alpha-quartz SiO2 (space group P3221), C on Si's site next to S on O's site, charge 0, C1 symmetry, local vibrational mode: the highest of 3, in a phonon gap
functional: DFT-r2SCAN
remark: its lab check passed, but had no case like this
¹²C→¹³C isotope shift of the harmonic frequency for the defect's C atom: -14.6 cm^-1

amorphous InGaZnO4 (cooled at 270 K/ps), 13 O atoms (those within 4 Å of the defect) at interstitial H (charge -1; as H on metal; nearest metals In at 1.9 Å, In at 1.9 Å, Zn at 2.9 Å, Ga at 3.1 Å and Zn at 3.7 Å)
functional: DFT-r2SCAN
remark: not checked against measurements; a learned potential made the glass; usually not the lowest form at this charge; without the cell's charged background, about 0.2 eV higher per unit of positive charge
mean O 1s binding energy shift in the initial-state approximation, relative to the same atoms without the defect: -0.16 eV